DFT results

Q: What does transition-state theory on ωB97M-V//r²SCAN+rVV10 give for the reaction C6H5FN* + H* → FC6H4NH2 at a full inhibitor layer of FC6H4NH2 (bound by FC6H4NH2 + OH* → C6H5NF* + H2O; 3.3 per nm²) on amorphous HfO2 with 6.7 OH per nm² (1.19 nm² cell) (remark: r2SCAN+rVV10 missed its lab check on layers' densities and losses; one patch of a glass that a learned potential made; with estimated vibrations)?
A: The log10 of the forward rate coefficient in s⁻¹ at 250 °C is 1.5.

Task: estimate the transition-state theory on ωB97M-V//r²SCAN+rVV10 result for the reaction C5H13O2Si* + H* → C3H8 + C2H6O2Si* at a full inhibitor layer of trimethoxy(propyl)silane (bound by Si(nPr)(OMe)3 + H* → SiC5H13O2* + CH4O; 2.0 per nm²) on amorphous WO3, OH coverage 4.1 nm⁻² (native WOx model) (in-plane cell area 1.46 nm²) (remark: r2SCAN+rVV10 missed its lab check on layers' densities and losses; a higher saddle may lie on the way; a lower path may exist; one patch of a glass that a learned potential made; with estimated vibrations).
Answer: log10 of the forward rate coefficient in s⁻¹ at 250 °C -8.9

Task: estimate the transition-state theory on rev-vdW-DF2//r²SCAN+rVV10 result for the reaction C2H5S* → C2H4 + S* + H* at a full inhibitor layer of ethanethiol (bound by EtSH → C2H5S* + ½ H2; 5.0 per nm²) on bare TiN(100) (1.78 nm² cell) (remark: r2SCAN+rVV10 missed its lab check on layers' densities and losses; with estimated vibrations).
Answer: log10 of the forward rate coefficient in s⁻¹ at 250 °C -8.1

Q: What does transition-state theory on rev-vdW-DF2//r²SCAN+rVV10 give for the reaction C2H5S* → C2H4 + SH* at a full inhibitor layer of diethyl disulfide (bound by Et2S2 → 2 C2H5S*; 2.7 per nm²) on clean W(110) (in-plane cell area 1.48 nm²) (remark: r2SCAN+rVV10 missed its lab check on layers' densities and losses; with estimated vibrations)?
A: The log10 of the forward rate coefficient in s⁻¹ at 250 °C is 0.8.

Q: What does transition-state theory on rev-vdW-DF2//r²SCAN+rVV10 give for the reaction C4H9S* → C4H9* + S* at a full inhibitor layer of butanethiol (bound by BuSH → C4H9S* + ½ H2; 7.0 per nm²) on clean Rh(111) (in-plane cell area 0.99 nm²) (remark: r2SCAN+rVV10 missed its lab check on layers' densities and losses; a lower path may exist; its electronic state is in doubt; r2SCAN+rVV10's magnetism here may be an artefact; with estimated vibrations)?
A: The log10 of the forward rate coefficient in s⁻¹ at 250 °C is -0.5.

Q: What does transition-state theory on rev-vdW-DF2//r²SCAN+rVV10 give for the reaction C4H7O2* → C4H7O* + O* at a full inhibitor layer of butanoic acid (bound by nPrCOOH → C4H7O2* + ½ H2; 6.1 per nm²) on clean Cu(111) (in-plane cell area 1.48 nm²) (remark: r2SCAN+rVV10 missed its lab check on layers' densities and losses; with estimated vibrations)?
A: The log10 of the forward rate coefficient in s⁻¹ at 250 °C is -7.5.